1. SiF2I/TaSi2(10-12) (Si-terminated): rev-vdW-DF2 shortest bond from adsorbate Si to surface Ta 2.57 Å, shortest bond from adsorbate I to surface Si 3.09 Å, shortest bond from adsorbate I to surface Ta 3.11 Å, F-Si bond length within the adsorbate 1.62 Å, Si-I bond length within the adsorbate 2.72 Å
2. SiH3 precursor or reactant on an unpassivated cubic TaN (100) surface, distorted, non-dissociative adsorption, θ = 0.65 nm⁻²: rev-vdW-DF2 (remark: the thin slab distorts; the surface is metastable, as it has a lower form; at best metastable, as a reacted form is lower in r2SCAN+rVV10) shortest bond from adsorbate Si to surface Ta 2.62 Å